Computed values

* BiO₃Tm in R3̄, #148: GGA-PBEsol Hubbard-I promotion energy of an f electron into empty conduction states 6.1 eV